Pb3Zr2TiO9 (space group #8)
functional: DFT (PBE)
computed bandgap energy: 2.9 eV

W2MoSi6 (space group #71), (010) facet, 7.9 Å thick film
functional: WC
workfunction: 4.5 eV

SrIn2P2 (space group #194), Ba-on-Sr substitution, 1 in every 6 substituted
functional: DFT (PBE)
energy of substitution: 0.2 eV

CuNbO3 (space group R-3c), Zr substituting for Nb, 1 in 8
functional: DFT (PBEsol)
energy of substitution: -1.4 eV

PdNi (space group #166), (10-10) facet, 5.4 Å thick film
functional: DFT (PBEsol)
workfunction: 4.9 eV

CuGaBr4 (space group #10), sheet, layer count 3
functional: PET-OMat-S+D3(BJ) (machine-learned potential)
cleavage energy E_cl: 0.3 J/m^2

bcc Nb, substitutional vanadium atom, 1 in every 32 substituted
functional: DFT (r2SCAN)
remark: doubtful
energy of substitution: 0.2 eV

AuCuSn2 (space group #164), (10-10) facet, 11.0 Å thick film
functional: DFT (PBEsol)
workfunction: 4.4 eV